Calculated properties

LDA run on orthorhombic Pd2CaSrO6 (space group Amm2) finished: CBM effective mass = 1.08 m₀
HSE06 run on Ta8BP3 (space group P422) (remark: doubtful: it includes the strain energy of another functional's geometry) finished: E_form = -0.74 eV per atom
GGA-PBEsol run on rock-salt mercury(II) oxide (space group Fm-3m), under 4 GPa finished: density of states within about 0.2 eV of the Fermi energy = 0.378 states/eV per atom, average Fermi velocity = 3.294 10⁵ m/s
r²SCAN run on Cs2NaIrCl6 (space group Fm-3m) finished: cell volume per atom = 27.3 Å^3/atom